Simulation summary

## NiPdSi$_{2}$ (1 0 0) surface (Pmn2$_{1}$, orthorhombic), 8.5 Å thick film
DFT-PBEsol results
electron work function: 4.81 eV

## tetragonal WO$_{3}$ (1 0 0) surface (P4/ncc, tetragonal), 5.3 Å thick film
DFT-PBE results
VBM depth below vacuum: 8.21 eV